First-principles data

With at 0 K, r2SCAN+rVV10, we obtain for AgInSiTe4 (space group Pc) a maximum clamped Pockels coefficient r^S of 8.33 pm/V, a max. n³r^S of 240.0 pm/V and a clamped n³r/ε in the optimal direction (ε parallel to the applied field) of 20.49 pm/V.

With r2SCAN+rVV10, we obtain for Zn2NH2F3 (space group P2_1/m) a ρ_calc of 3.90 g/cc and an atomisation energy per atom of 3.56 eV atom⁻¹.

With DFT-r2SCAN, we obtain for Ga2I3 (space group R-3) an electronic contribution to the dielectric constant of 5.17.

Calculations on AuPrSb2 (space group P4/nmm) with r2SCAN+rVV10 yield a ρ_calc of 9.46 g/cc, an E_hull (compound itself excluded from the hull) of 35 meV atom⁻¹ and a DOS at the Fermi level of 0.26 per eV per atom.

With an optimally tuned hybrid (PBE-based, with a spin-orbit correction), we obtain for AlInAg2Te4 (space group I-4) a theoretical energy difference ΔEg between the smallest direct and fundamental band gaps using the optimally tuned (OT) hybrid of 0.00 eV.

Calculations on Cu3NaS (space group P4/nmm) with r2SCAN+rVV10 yield a largest principal plasma frequency of 3.71 eV and a plasma frequency spread Δωp (max − min) of 3.22 eV.

With r2SCAN+D4, we obtain for SO3ClF (space group P21) a Vzz(Cl) of 68.41 10²¹ V/m², an asymmetry parameter of the electric field gradient at the chlorine site of 0.02, a pure quadrupole resonance frequency of ³⁵Cl of 67.58 MHz and a magnitude of the quadrupole coupling constant (QCC) of ³⁵Cl of 135.15 MHz.

Calculations on Sb4O5 (space group P3m1) with DFT-r2SCAN yield a net magnetic moment μ of 0.00 μB per atom.

With DFT-r2SCAN, we obtain for Sn2AgLiTe3 (space group R3m) (gap: HSE06, wavelength: 589, thickness: 500) a theoretical Kane energy parameter of the lowest vertical band-to-band transition of 0.40 eV.

Calculations on HfAgRbTe3 (space group Cmcm) with DFT-HSE06 yield a theoretical VBM–CBM gap of 0.37 eV.

With DFT-r2SCAN, we obtain for GaICl4 (space group C2) a Vzz(I) of 205.84 10²¹ V/m², an asymmetry parameter of the electric field gradient at the iodine site of 0.00 and a highest ¹²⁷I nuclear quadrupole resonance (NQR) frequency of 1027.3 MHz.

Calculations on Ga5V2 (space group P4/mbm) with DFT-r2SCAN yield a net magnetic moment μ of 0.00 μB per atom.